Simulation summary

DFT-PBEsol run on B7N4P3 in #119, ε = +3% along [100], all other strain components zero finished: electron effective mass = 0.32 m_e